Simulation summary

crystal  space group  method  modulus of rigidity (G) [GPa]  elastic modulus (E) [GPa]  Poisson's ratio ν  crystal density [g/cm3]  bulk modulus −V(∂P/∂V) [GPa]  AU  experiment
cubic Ti3PdAl2C  Fd-3m  DFT (r2SCAN)  91.2  231  0.27  5.35  166  0.11  -
tetragonal LaIrSbO  P4/nmm  DFT (r2SCAN)  49.2  126  0.28  9.68  86.8  0.94  -
HgSnS  P21/m  r2SCAN+rVV10  8.2  21.7  0.33  7.11  20.2  1.6  -
monoclinic LaAgZn11  C2/m  DFT (r2SCAN)  50.2  127  0.26  7.67  88.6  0.25  -
triclinic TeSe2  P1  r2SCAN+rVV10  11.7  29.6  0.27  5.43  16.8  6.5  -
tetragonal ScRh2PtB  P4/mmm  DFT (r2SCAN)  90.4  238  0.31  10.8  214  0.64  -
monoclinic Cu2ZrSe3  P21/m  r2SCAN+rVV10  17.9  45.5  0.27  5.82  25.8  4.1  -
CeRu2P2  I4/mmm  DFT (r2SCAN)  102  246  0.21  8.31  128  0.77  -
orthorhombic Sr4Au3Zn  Pmm2  DFT (r2SCAN)  16.5  43.2  0.31  7.00  37.3  0.34  -
orthorhombic BaYNiS3  Cmcm  DFT (r2SCAN)  28.8  74.1  0.29  4.60  57.5  1.5  -
HfTi3N  Pmn21  DFT (r2SCAN)  62.0  163  0.31  7.18  143  2.7  -
Tl7Sb2  Im-3m  r2SCAN+rVV10  9.6  26.1  0.36  10.4  32.1  0.30  density 10.67 g/cm³ (single crystal, X-ray diffraction)